When an O atom (bonded to 1 In, 1 Ga and 2 Zn; 3.29 Å from the defect) at interstitial H (charge +1; as a hydroxyl; nearest metals Zn at 2.3 Å, Zn at 2.4 Å, Ga at 2.5 Å, Ga at 2.8 Å and In at 3.2 Å) in a-InGaZnO$_4$ cooled at a rate of 270 × 10¹² K/s is calculated with r²SCAN (remark: such values missed their lab check; a learned potential made the glass), the NQCC C_Q for ¹⁷O is -3.81 MHz and the asymmetry η$_Q$ of the quadrupole coupling tensor is 0.72. We ran DD-PBE0 on HSE06 geometries on Si on Hf's site next to interstitial O in monoclinic HfO2 [P21/c] (charge +1, spin 1/2, about C1 symmetry, nucleus: Si with 6 O at 1.72 to 1.88 Å, part of the defect, 1.83 Å from the atom with the most spin) (remark: the isotropic part lacks core polarization) and found that its isotropic part of the ²⁹Si hyperfine tensor is 16.5 MHz and its axial spin-dipolar term b of the ²⁹Si A-tensor (A∥ = a$_{iso}$ + 2b) is -0.46 MHz. We ran r2SCAN+rVV10 on one Ne atom in borophosphosilicate glass (Si$_{28}$B$_6$P$_4$O$_{75}$, B:P:Si = 3:2:14) (one cell's bottleneck, 7 Si/1 B/3 P/11 O ring, center 2.42 Å from nearest pristine-glass atom, min. contact 2.53 Å (Ne–O)) (remark: not checked against measurements; the glass is a bond-switching model) and found that its activation energy of permeability (peak of the lowest-barrier path across the glass, gas-phase reference) is 0.12 eV, its migration barrier from the lowest-energy site to the highest saddle point on the most favorable path through the glass is 0.29 eV and its zero-point energy correction to the permeation barrier is 0.02 eV. We ran HSE on a Si vacancy (VSi) in diamond cubic elemental silicon [Fd$\bar{3}$m, No. 227] (charge -1, spin 1/2, about C2v symmetry, nucleus: Si with 4 Si at 2.35 to 2.36 Å, 3.99 Å from the atom with the most spin, mean of 4 alike) (remark: not the lowest state that a search found; the ground state is unsure; the isotropic part lacks core polarization) and found that its isotropic part of the ²⁹Si hyperfine tensor is -11.8 MHz and its axial spin-dipolar term b of the ²⁹Si A-tensor (A∥ = a$_{iso}$ + 2b) is -2.16 MHz.